compound; space group; case; functional; remark; result; experiment
indium aluminum arsenide InAl2As3; P3m1; -; PBEsol; -; "a 4.110 Å; unit-cell parameter c 10.08 Å; crystal density 4.433 g/cm³; mean nearest-neighbour (NN) spacing 2.482 Å"; -
Y3Pd4; R-3; -; r2SCAN; -; "a 13.21 Å; unit-cell parameter c 5.734 Å; crystal density 7.963 g/cm³; mean nearest-neighbour (NN) spacing 2.852 Å; shortest bond length from Y to its first coordination sphere 2.849 Å; distance from yttrium to the furthest atom in its first coordination sphere 3.477 Å"; -
magnesium cadmium zinc selenide Mg2CdZn3Se6; P3m1; -; PBEsol; -; "a 4.093 Å; unit-cell parameter c 20.26 Å; crystal density 4.693 g/cm³; mean nearest-neighbour (NN) spacing 2.485 Å; shortest bond length from Zn to its first coordination sphere 2.438 Å; distance from zinc to the furthest atom in its first coordination sphere 2.483 Å"; -
HfZrCoP; P21/m; -0.75% uniaxial strain along [100]; PBE; -; "a 5.190 Å; b 3.629 Å; unit-cell parameter c 7.388 Å; crystal density 9.117 g/cm³; mean nearest-neighbour (NN) spacing 2.482 Å; shortest bond length from Zr to its first coordination sphere 2.650 Å"; -
HfReS2Se2; P3m1; -; PBE+D3(BJ); -; "a 3.431 Å; unit-cell parameter c 12.08 Å; crystal density 7.915 g/cm³; mean nearest-neighbour (NN) spacing 2.509 Å; shortest bond length from Hf to its first coordination sphere 2.521 Å; distance from hafnium to the furthest atom in its first coordination sphere 2.647 Å"; -
cubic BaZrO3; Pm-3m; -; LDA; -; "a 4.161 Å; crystal density 6.375 g/cm³; mean nearest-neighbour (NN) spacing 2.253 Å; shortest bond length from Ba to its first coordination sphere 2.942 Å; distance from barium to the furthest atom in its first coordination sphere 2.942 Å"; a = 4.193 Å (cubic perovskite), density = 6.26 g/cm³ (cubic, theoretical density)
ordered W0.5Mo0.5O3; P4cc; under uniaxial strain of +1.5% in the [001] direction; PBEsol; -; "a 5.201 Å; unit-cell parameter c 8.052 Å; crystal density 5.731 g/cm³; mean nearest-neighbour (NN) spacing 1.814 Å; shortest bond length from W to its first coordination sphere 1.760 Å; distance from tungsten to the furthest atom in its first coordination sphere 1.901 Å"; -
NbV2MoO6; R3; -; PBEsol; doubtful; "a 4.827 Å; unit-cell parameter c 15.23 Å; crystal density 6.270 g/cm³; mean nearest-neighbour (NN) spacing 2.003 Å"; -